Computed values

r2SCAN+rVV10 predicts that VCo3Al2 intermetallic (P4/mmm) has a magnetic moment of 0.38 μB per atom.
HSE06 hybrid DFT predicts that strontium iron silver oxide (Sr2FeAgO6) (R-3) has a magnetic moment of 0.42 μB per atom.
OFR2 gives CoPtNi intermetallic (Imm2) a magnetic moment of 0.94 μB per atom.
AM05+U+SOC gives cobalt platinum oxide (CoPt3O6) (Cmmm) (remark: not the ground state) a magnetic moment of 0.30 μB per atom.